Calculated properties

HSE06 hybrid DFT gives Mg2Ta4Se3S5 (Pm) (remark: doubtful: it includes the strain energy of another functional's geometry) a MgTa<sub>2</sub>S<sub>4</sub>–MgTa<sub>2</sub>Se<sub>4</sub> mixing energy (Pnnm endmembers as reference) of 7.660 meV per atom.